{"formula": "gas-phase ion-pair formation e⁻ + Ti(NH2)2(NMe2)2 → Ti(NH2)(NMe2)2⁺ + NH2⁻ + e⁻", "xc": "r²SCAN-D4//ωB97X-D3(BJ)", "remark": "not checked against measurements", "thermochemical threshold at 0 K [eV]": 8.87}